We ran DFT-PBE on MoO2Se (P4/mmm) and found that its elastic Debye temperature is 492.0 K.